DFT results

Compound & Functional & Remark & Result \\
\hline
SnO₂(101) [P4₂/mnm] on CaPdF₆(11-20) [R-3] & r2SCAN+rVV10 with HSE06 band edges & - & VBM of SnO₂ relative to CaPdF₆ 1.98 eV; CBM of SnO₂ relative to CaPdF₆ 0.40 eV \\
Pr₂O₂S(0001) [P-3m1] on RbLuO₂(0001) [R-3m] & r2SCAN+rVV10 with HSE06 band edges & 4f levels left out & VBM of Pr₂O₂S relative to RbLuO₂ -2.90 eV; CBM of Pr₂O₂S relative to RbLuO₂ -4.20 eV \\
ZnGeAs₂(110) [I-42d] on CdSnP₂(110) [I-42d] & r2SCAN+rVV10 & not checked against measurements & VBM of ZnGeAs₂ relative to CdSnP₂ 0.41 eV; CBM of ZnGeAs₂ relative to CdSnP₂ 0.18 eV \\
RbF(100) [Fm-3m] on InGaN₂(100) [Pmc2₁] [wurtzite (11-20)] & r2SCAN+rVV10 with HSE06 band edges & - & VBM of RbF relative to InGaN₂ -4.67 eV; CBM of RbF relative to InGaN₂ 1.48 eV \\
WSe₂(0001) [P6₃/mmc] on Ge₂Sb₂Te₅(0001) [P-3m1] & r2SCAN+rVV10 with HSE06 band edges & - & VBM of WSe₂ relative to Ge₂Sb₂Te₅ -0.30 eV; CBM of WSe₂ relative to Ge₂Sb₂Te₅ 0.78 eV \\
R-3m YOF(0001) on P312 SrGeTeO6(0001) & r2SCAN+rVV10 with HSE06 band edges & - & VBM of YOF relative to SrGeTeO₆ -1.61 eV; CBM of YOF relative to SrGeTeO₆ -0.20 eV \\
ZrO₂(100) [Pca2₁] on GaF₃(01-12) [R-3c] & r2SCAN+rVV10 with HSE06 band edges & - & VBM of ZrO₂ relative to GaF₃ 3.06 eV; CBM of ZrO₂ relative to GaF₃ 0.80 eV \\
Pnma MoO3(100) on Pm-3m Na3OCl(110) & r2SCAN+rVV10 with HSE06 band edges & - & VBM of MoO₃ relative to Na₃OCl -2.19 eV; CBM of MoO₃ relative to Na₃OCl -2.65 eV \\